DFT results

[r²SCAN on HSE06 geometries] monoclinic HfO2 (space group P21/c, #14), V_{O}–C_{O} center, charge +1, spin 1/2, on the O site with 4 Hf at a mean 2.20 Å and the O site with 3 Hf at a mean 2.08 Å, about C1 symmetry, nucleus: Hf with 6 O at 2.05 to 2.28 Å and 1 C at 2.37 Å, 2.37 Å from the atom with the most spin (remark: this charge is never the stable one): Voronoi atomic spin population ρ = 0.026 electrons
[transition-state theory on ωB97M-V//r²SCAN+rVV10 with a CCSD(T) cluster correction] Si(001)-(2×1) with all other surface sites capped by H, reaction H2O(g) → OH* + H* (dissociative adsorption; OH goes to the Si atom and H to the Ge atom) at the two atoms of one dimer (bare Si and bare Ge), in-plane supercell area 2.36 nm² (remark: r2SCAN+rVV10 missed its lab check on barriers): log rate (base 10, s⁻¹ per free site) with the gas at 1 Torr as the initial state, at 400 °C = 4.6, log rate (base 10, s⁻¹ per free site) with the gas at 1 Torr as the initial state, at 600 °C = 4.1, log rate (base 10, s⁻¹ per free site) with the gas at 1 Torr as the initial state, at 800 °C = 3.8, log rate (base 10, s⁻¹ per free site) with the gas at 1 Torr as the initial state, at 1000 °C = 3.7, log k (base 10, s⁻¹) referenced to the adsorbed state, T = 400 °C = 9.8, log k (base 10, s⁻¹) referenced to the adsorbed state, T = 600 °C = 10.4
[HSE06] V_O near the a-Al2O3/a-SiO2 interface, 3.0 Å from interface 2 in a-SiO2, coordinated by 2 Si (remark: one site in one model; shallow levels aren't counted): lowest-formation-energy charge state with the Fermi level at the valence band edge of amorphous Al2O3 = 2 e, q at E_F = E_CBM of amorphous Al2O3 = 0.00 e
[r²SCAN+rVV10//rev-vdW-DF2] acac adlayer on mixed Co/Si-terminated CoSi2(110), 1.62 nm² cell, acac: acetylacetonate (remark: not checked against measurements): adlayer energy of formation normalized per adsorbate, 0.6 adsorbates per nm², reference gases CH4, H2O and H2 = 4.06 eV, adlayer energy of formation normalized per adsorbate, 1.2 adsorbates per nm², reference gases CH4, H2O and H2 = 4.00 eV, adlayer energy of formation normalized per adsorbate, 1.9 adsorbates per nm², reference gases CH4, H2O and H2 = 4.06 eV, adlayer energy of formation normalized per adsorbate, 2.5 adsorbates per nm², reference gases CH4, H2O and H2 = 4.20 eV, adlayer energy of formation normalized per adsorbate, 3.1 adsorbates per nm², reference gases CH4, H2O and H2 = 4.60 eV, adlayer energy of formation normalized per adsorbate, 3.7 adsorbates per nm², reference gases CH4, H2O and H2 = 4.88 eV
[r2SCAN] Ru (space group P63/mmc, #194), decohesion at a (0001) layer of copper atoms substituting for ruthenium, 1 Cu per 4 primitive in-plane unit cells (planar density 3.95 × 10¹⁴ cm⁻²), electrically neutral cell, fracture plane between layers initially 2.13 Å apart (remark: not checked against measurements): ideal work of separation to form two relaxed surfaces = 5.11 J m⁻²
[HSE06 on r²SCAN geometries] a-GaZnO (Ga:Zn = 2:1), O atom (bonded to 2 Ga and 1 Zn; 3.89 Å from the defect) at interstitial H (charge +1; as a hydroxyl; nearest metals Ga at 2.2 Å, Ga at 2.3 Å, Ga at 2.6 Å, Ga at 2.8 Å and Ga at 3.4 Å) (remark: such values missed their lab check; a learned potential made the glass): ¹⁷O C_Q = 4.53 MHz
[scalar-relativistic ωB97M-V] free pair of neutral beryllium atoms, lowest electronic state found, head-on collision, vs. center-of-mass energy (remark: not checked against measurements): r_min(E = 1 eV) = 1.818 Å, r_min(E = 3 eV) = 1.479 Å, r_min(E = 10 eV) = 1.069 Å, r_min(E = 30 eV) = 0.695 Å, r_min(E = 100 eV) = 0.4299 Å, r_min(E = 300 eV) = 0.2626 Å
[ωB97M-V//ωB97X-D3(BJ)] reaction of BCl3 with CH3CH(CH3)OH to form BCl2OCH(CH3)2 and HCl in the gas phase: ΔH of reaction at 298 K = -72.2 kJ mol⁻¹, reaction Gibbs free energy (T = 100 °C, p = 1 bar) = -64.5 kJ mol⁻¹, reaction Gibbs free energy (T = 200 °C, p = 1 bar) = -61.9 kJ mol⁻¹, reaction Gibbs free energy (T = 300 °C, p = 1 bar) = -59.2 kJ mol⁻¹, reaction Gibbs free energy (T = 400 °C, p = 1 bar) = -56.6 kJ mol⁻¹